Simulation summary

With rev-vdW-DF2//r2SCAN+rVV10, we obtain for PhSH adsorbed on amorphous SiO2 with 4.1 OH per nm² (undissociated, 0.69 molecules/nm²) (remark: the same calculation in r2SCAN+rVV10 missed its lab check; one small patch, and a learned potential made the glass; the surface is metastable, as it has a lower form) an adsorption energy E_ads (negative = exothermic) of -0.90 eV.